Bi2GeO5 in Cmc21, #36 (wavelength: 193, thickness: 2000, diameter: 50, bias: 3, gap: HSE06, bands: semilocal, hole mobility: 15) was studied in AMSET (on r²SCAN's bands) (remark: with an input set by hand), where its electron mobility (μe) in the PD equals 18.8 cm2/V·s.
Within AMSET (on r²SCAN's bands), boron suboxide in R-3m, #166 (wavelength: 248, thickness: 2000, diameter: 50, bias: 3, gap: G0W0, bands: semilocal) is found to have an electron mobility (μe) in the PD of 8582.6 cm2/V·s and a hole drift mobility in the photodiode of 3496.4 cm2/V·s.
Within AMSET (on r²SCAN's bands), Mg2In2Se5 in P-3m1, #164 (wavelength: 670, thickness: 2000, diameter: 20, bias: 3, gap: HSE06, bands: semilocal, shift: 0.38) (remark: with an input set by hand) is found to have an electron mobility (μe) in the PD of 205.8 cm2/V·s and a hole drift mobility in the photodiode of 11.5 cm2/V·s.
Within AMSET (on r²SCAN's bands), Al3BC3 in P63/mmc, #194 is found to have an electron mobility (μe) in the PD of 124.7 cm2/V·s and a hole drift mobility in the photodiode of 46.6 cm2/V·s.
LaSeI in Pmmn, #59 (wavelength: 193, thickness: 2000, diameter: 50, bias: 3, gap: HSE06, bands: semilocal) was studied in AMSET (on r²SCAN's bands), where its electron mobility (μe) in the PD equals 1.2 cm2/V·s and its hole drift mobility in the photodiode equals 11.4 cm2/V·s.
Ag5BiO4 in P21/c was studied in AMSET (on r²SCAN's bands), where its electron mobility (μe) in the PD equals 3.1 cm2/V·s and its hole drift mobility in the photodiode equals 2.2 cm2/V·s.
KSc(SO4)2 in C2/m, #12 (wavelength: 160, thickness: 2000, diameter: 80, bias: 5, gap: HSE06, bands: semilocal) was studied in AMSET (on r²SCAN's bands), where its electron mobility (μe) in the PD equals 1.4 cm2/V·s and its hole drift mobility in the photodiode equals 1.2 cm2/V·s.
CsScW2O8 in P-3m1 was studied in AMSET (on r²SCAN's bands), where its electron mobility (μe) in the PD equals 8.6 cm2/V·s and its hole drift mobility in the photodiode equals 1.7 cm2/V·s.
Within AMSET (on HSE06's bands), LaGaTe2 in P21/m, #11 is found to have an electron mobility (μe) in the PD of 55.1 cm2/V·s and a hole drift mobility in the photodiode of 115.4 cm2/V·s.
Within AMSET (on r²SCAN's bands), KSb2Se4 in P-1, #2 (wavelength: 780, thickness: 2500, diameter: 30, bias: 5, gap: HSE06, bands: semilocal, hole mobility: 5, permittivity: 16) (remark: with an input set by hand) is found to have an electron mobility (μe) in the PD of 19.1 cm2/V·s.
lithium orthoplumbate in Cmcm, #63 was studied in AMSET (on r²SCAN's bands), where its electron mobility (μe) in the PD equals 77.0 cm2/V·s and its hole drift mobility in the photodiode equals 3.7 cm2/V·s.
Within AMSET (on r²SCAN's bands), LaY7O12 in C2/c, #15 is found to have an electron mobility (μe) in the PD of 56.2 cm2/V·s and a hole drift mobility in the photodiode of 3.9 cm2/V·s.
β-magnesium molybdate in C2/m, #12 was studied in AMSET (on r²SCAN's bands), where its electron mobility (μe) in the PD equals 2.4 cm2/V·s and its hole drift mobility in the photodiode equals 2.2 cm2/V·s.
Within AMSET (on r²SCAN's bands), CaCu2O4 in I41/a, #88 (wavelength: 670, thickness: 2500, diameter: 30, bias: 5, gap: HSE06, bands: semilocal) is found to have an electron mobility (μe) in the PD of 18.1 cm2/V·s and a hole drift mobility in the photodiode of 4.8 cm2/V·s.
AgCuCdSnS4 in I-4 (wavelength: 850, thickness: 800, diameter: 10, bias: 2.8, gap: G0W0, bands: hse06) was studied in AMSET (on HSE06's bands), where its electron mobility (μe) in the PD equals 523.8 cm2/V·s and its hole drift mobility in the photodiode equals 40.4 cm2/V·s.
antimony selenoiodide in Pnma, #62 was studied in AMSET (on r²SCAN's bands), where its electron mobility (μe) in the PD equals 34.8 cm2/V·s and its hole drift mobility in the photodiode equals 6.3 cm2/V·s.
Within AMSET (on r²SCAN's bands), Ge2MoO5 in P21/c is found to have an electron mobility (μe) in the PD of 2.4 cm2/V·s and a hole drift mobility in the photodiode of 2.6 cm2/V·s.
Within AMSET (on r²SCAN's bands), sodium metaborate in R-3c, #167 (wavelength: 248, thickness: 2000, diameter: 50, bias: 3, gap: HSE06, bands: semilocal, hole mobility: 0.5) (remark: with an input set by hand) is found to have an electron mobility (μe) in the PD of 12.7 cm2/V·s.
Within AMSET (on r²SCAN's bands), tin(IV) sulfide in R-3m, #166 is found to have an electron mobility (μe) in the PD of 54.5 cm2/V·s and a hole drift mobility in the photodiode of 9.3 cm2/V·s.
Within AMSET (on r²SCAN's bands), germanium oxide in Fdd2, #43 (wavelength: 160, thickness: 2000, diameter: 50, bias: 3, gap: HSE06, bands: semilocal) is found to have an electron mobility (μe) in the PD of 56.6 cm2/V·s and a hole drift mobility in the photodiode of 1.2 cm2/V·s.
scheelite-type sodium pertechnetate in I41/a, #88 was studied in AMSET (on r²SCAN's bands), where its electron mobility (μe) in the PD equals 1.7 cm2/V·s and its hole drift mobility in the photodiode equals 0.9 cm2/V·s.
CsBeSbSe3 in Cmc21, #36 was studied in AMSET (on HSE06's bands), where its electron mobility (μe) in the PD equals 34.0 cm2/V·s and its hole drift mobility in the photodiode equals 7.1 cm2/V·s.
Within AMSET (on r²SCAN's bands), Na2PdC2 in P-3m1 is found to have an electron mobility (μe) in the PD of 120.4 cm2/V·s and a hole drift mobility in the photodiode of 18.6 cm2/V·s.
eulytine-type BGO (wavelength: 248, thickness: 2000, diameter: 80, bias: 5, gap: HSE06, bands: hse06) was studied in AMSET (on HSE06's bands), where its electron mobility (μe) in the PD equals 10.3 cm2/V·s and its hole drift mobility in the photodiode equals 3.7 cm2/V·s.